Computed values

Compound & Theory & Remark & Base-10 logarithm of the high-pressure limiting rate constant (in s⁻¹) at 200 °C & Base-10 logarithm of the high-pressure limiting rate constant (in s⁻¹) at 300 °C & Base-10 logarithm of the high-pressure limiting rate constant (in s⁻¹) at 400 °C \\
\hline
the gas-phase reaction Mo(NtBu)2(NMe2)2 → Mo(NtBu)2H(NMe2) + MeN=CH2 & transition-state theory on PBE0-D3(BJ) & not checked against measurements & -8.8 & -5.0 & -2.3 \\
gas-phase reaction Ti(iPr)(NMe2)3 → TiH(NMe2)3 + propene & transition-state theory on ωB97M(2)//PBE0-D3(BJ) & not checked against measurements & -3.8 & -0.9 & 1.1 \\